Ni3Li2AsO8 in R-3 by r2SCAN+U -> hole mass (in the ab plane) 2.4 m_e, hole mass (along c) 1.7 m_e
C6H14Cl2MnN2O4 in P2_1 by r2SCAN+rVV10 -> electrons per atom (filled shells, N 2p) 4.0, band centre from the valence band top (filled shells, N 2p) -6.69 eV, electrons per atom (filled shells, H 1s) 0.5, band centre from the valence band top (filled shells, H 1s) -6.53 eV, electrons per atom (filled shells, Mn 3d) 5.2, band centre from the valence band top (filled shells, Mn 3d) -1.60 eV